| formula | space group | method | result | observed |
|---|---|---|---|---|
| orthorhombic CaPbO3 (calcium metaplumbate) | Pnma | hybrid DFT (HSE06) | calculated band gap 1.71 eV | - |
| P6_3mc ZnO(10-10) on top of Fm-3m HfO2(111) | - | r2SCAN+rVV10 with HSE06 band edges | band offset VBM(ZnO) − VBM(HfO2) 0.335 eV; band offset CBM(ZnO) − CBM(HfO2) -2.58 eV | the interface of HfO2 with ZnO: conduction band offset = 2.29 eV (HfO2's edge is the higher) |